Simulation summary

compound  system  functional  remark  ¹⁷O NMR quadrupolar coupling parameter C_Q [MHz]
a-InGaZnO₄ obtained at a quenching rate of 270 K ps⁻¹  O atom (bonded to 1 In, 1 Ga and 2 Zn at 1.85 to 2.14 Å), sample 2, generated by quenching, no defect introduced  LAK on r²SCAN geometries  such values missed their lab check; a learned potential made the glass  -3.36